According to DFT-PBEsol, Sr₂LaBiO₆ (space group R3̄, No. 148) has a Debye temperature ΘD from the average sound velocity of 364.1 K. According to vdW-DF-cx, Au7Si (space group Fm-3m) has a density of electronic states g(E) within roughly 0.2 eV on either side of the Fermi level of 0.279 states/eV per atom. According to PET-MAD-S 1.6 (machine-learned potential), Na₄BaP₂ (space group R3̄m, No. 166) has a ΔHf of -0.68 eV per atom. According to GW (G0W0 from r2SCAN), HfSSe (space group P3m1) has a computed E_gap of 1.69 eV. According to PET-OMat-S (machine-learned potential), YCoH₆ (space group R3̄m, No. 166) has a mean atomic volume of 7.4 Å3/atom. At the rev-vdW-DF2 level, InAl3Sb4 (space group Pmm2) shows a computed smallest direct gap of 0.762 eV. At the DFT-r2SCAN level, ZrNi4Zn (space group F-43m) shows a ΔHf of -0.40 eV per atom. According to BEEF-vdW, Ag₅Y (space group P4/mmm, No. 123) (in the unit cell of Mg₅Y) has a density of electronic states g(E) within roughly 0.2 eV on either side of the Fermi level of 0.546 states/eV per atom.